Computed values

NaFeGe (Pmmn, No. 59) was studied in r²SCAN, where its density ρ equals 4.35 g/cc, its formation energy with respect to competing phases equals 114 meV per atom, its cohesive energy of the solid equals 3.24 eV per atom and its DOS(EF) equals 0.32 per eV per atom.
Within r²SCAN+rVV10, AuNbSe4 (P-1, No. 2) is found to have a density ρ of 7.48 g/cc, a formation energy with respect to competing phases of 104 meV per atom, a cohesive energy of the solid of 4.02 eV per atom and a DOS(EF) of 0.29 per eV per atom.